Computed values

Q: What does r2SCAN+rVV10 on rev-vdW-DF2 geometries give for one Ca atom on free-standing monolayer 1H-TaS2 with O in place of one S of the upper face (remark: this method missed its lab check; noisy, as this method makes the sheet falsely magnetic)?
A: The binding energy at the most stable site, relative to the free atom (positive = bound) is 5.69 eV, the ETS − E_free atom for penetration through the sheet is -0.02 eV, the most favourable site energy, adatom on the perfect sheet taken as zero is -0.70 eV and the ΔETS for passing through the sheet (ref. adatom on pristine sheet) is 4.97 eV.

Q: What does RPBE on rescaled r2SCAN geometries give for the N-N pair (interstitial N) in Rh (space group Fm-3m) (108-site supercell, 4.01 Å apart, sharing 1 host neighbour, each N beside 6 Rh) (remark: not checked against measurements)?
A: The Eb (positive if bound) is -0.190 eV.

Q: What does r2SCAN+rVV10 give for one Cl atom on free-standing monolayer h-BN with a four-atom hole (one N and its three neighbours) whose 6 rim atoms are replaced by O (remark: barely checked against measurements; a site away from the opening is lower)?
A: The binding energy at the most stable site (relative to the free atom, positive if bound) is 0.35 eV, the energy relative to ½ Cl2, at its deepest site is 0.94 eV and the energy of the most stable site referenced to the pristine-sheet adatom is 0.29 eV.

Q: What does r²SCAN give for interstitial O paired with Ta substituting for Nb in Nb (space group No. 229) (108-site supercell, pair separation 2.04 Å, 4 common host neighbors, O coordinated by 5 Nb) (remark: not checked against measurements)?
A: The Eb (positive if bound) is -0.030 eV.

Task: estimate the PBEsol on rescaled r2SCAN geometries result for the F-H pair (F off-centre on a vacant Ru site and interstitial H) in Ru (space group P63/mmc) (96-site supercell, 3.55 Å apart, sharing no host neighbours, F beside 3 Ru, H beside 6 Ru) (remark: not checked against measurements; may include binding to the vacancy beside F; the interaction reaches far, so further shells and periodic images may matter).
Answer: Eb (positive if bound) 0.065 eV

Task: estimate the rev-vdW-DF2 on r2SCAN+rVV10 geometries result for Sc adatom on free-standing 1H-WSe2 monolayer with a WSe_6 vacancy, one W removed with all six nearest Se (remark: the same calculation in r2SCAN+rVV10 missed its lab check; the empty opening is metastable).
Answer: binding energy at the most stable site, relative to the free atom (positive = bound) 6.96 eV, ETS − E_free atom for penetration through the sheet -6.53 eV, most favourable site energy, adatom on the perfect sheet taken as zero -5.47 eV and ΔETS for passing through the sheet (ref. adatom on pristine sheet) -5.04 eV

Q: What does RPBE-D3(0) on r2SCAN+rVV10 geometries give for one Se atom on freestanding h-BN monolayer with a V_B defect having its 3 rim sites occupied by substitutional O (remark: barely checked against measurements)?
A: The binding energy at the most stable site (relative to the free atom, positive if bound) is 0.42 eV and the energy of the most stable site referenced to the pristine-sheet adatom is -0.01 eV.

Q: What does PBEsol on rescaled r2SCAN geometries give for the C-F pair (interstitial C and F off-centre on a vacant Mo site) in Mo (space group Im-3m) (108-site supercell, 3.02 Å apart, sharing 2 host neighbours, C beside 6 Mo, F beside 5 Mo) (remark: not checked against measurements; may include binding to the vacancy beside F; the interaction reaches far, so further shells and periodic images may matter)?
A: The Eb (positive if bound) is 0.173 eV.

Q: What does r²SCAN give for the complex of substitutional Cu_Ir with off-centre O_Ir in Ir (space group No. 225) (108-site supercell, pair separation 2.89 Å, lattice-site separation 2.72 Å, 1 common host neighbor, O coordinated by 3 Ir) (remark: this method missed its lab check on indium's pairs in Cu and Ag; may include binding to the vacancy beside O)?
A: The Eb (positive if bound) is 0.101 eV.

Q: What does r²SCAN give for the In_Ag–Ni_Ag defect pair in Ag (space group No. 225) (supercell of 108 sites, pair distance 2.76 Å, ideal sites 2.90 Å apart, 4 shared host neighbours) (remark: this method missed its lab check on indium's pairs in Cu and Ag)?
A: The Eb (positive if bound) is 0.107 eV.

Q: What does HSE06+rVV10 on r2SCAN+rVV10 geometries give for single Y atom on freestanding InSe monolayer with one Se vacancy in the top Se layer (remark: the same calculation in r2SCAN+rVV10 missed its lab check; a lower state that displaces an atom of the sheet isn't counted)?
A: The binding energy at the most stable site, relative to the free atom (positive = bound) is 4.15 eV and the most favourable site energy, adatom on the perfect sheet taken as zero is -0.67 eV.

Task: estimate the rev-vdW-DF2 on r2SCAN+rVV10 geometries result for lone rhenium atom on a free-standing one-layer 1H-WSe2 membrane with a top-side Se vacancy dimer (remark: the same calculation in r2SCAN+rVV10 missed its lab check).
Answer: binding energy at the most stable site, relative to the free atom (positive = bound) 5.12 eV, ETS − E_free atom for penetration through the sheet -3.74 eV, most favourable site energy, adatom on the perfect sheet taken as zero -4.17 eV and ΔETS for passing through the sheet (ref. adatom on pristine sheet) -2.79 eV

Task: estimate the RPBE on r2SCAN+rVV10 geometries result for one In atom on free-standing pristine monolayer 1H-WSe2, at 4% biaxial tension (remark: the same calculation in r2SCAN+rVV10 missed its lab check).
Answer: binding energy at the most stable site, relative to the free atom (positive = bound) 0.64 eV and ETS − E_free atom for penetration through the sheet 3.45 eV

Task: estimate the HSE06+rVV10 on r2SCAN+rVV10 geometries result for one V atom on substrate-free graphene with a V6 hole (one C6 ring removed) and one F attached to each of its 6 rim atoms (remark: the same calculation in r2SCAN+rVV10 missed its lab check; a lower state that displaces an atom of the sheet isn't counted).
Answer: binding energy at the most stable site, relative to the free atom (positive = bound) 1.50 eV and most favourable site energy, adatom on the perfect sheet taken as zero -0.74 eV

Task: estimate the r²SCAN result for the N-O pair (N off-centre on a vacant Ni site and O off-centre on a vacant Ni site) in NiSi (space group Pnma) (MnP type structure, 96-site supercell, 3.24 Å apart, on lattice sites 3.34 Å apart, sharing 1 host neighbour, N beside 3 Si and 1 Ni, O beside 3 Si) (remark: not checked against measurements; may include binding to the vacancies beside the guests; the interaction reaches far, so further shells and periodic images may matter).
Answer: Eb (positive if bound) -0.440 eV

Q: What does rev-vdW-DF2 on r2SCAN+rVV10 geometries give for one calcium atom on an unsupported 1H-WSe2 monolayer with two neighbouring columns of selenium removed (remark: the same calculation in r2SCAN+rVV10 missed its lab check)?
A: The binding energy at the most stable site, relative to the free atom (positive = bound) is 3.33 eV and the most favourable site energy, adatom on the perfect sheet taken as zero is -2.69 eV.